First-principles data

* Hg3SSeTe (Imm2, No. 44): PET-OMAD-S (machine-learned potential) ΔH$_f$ -0.16 eV atom⁻¹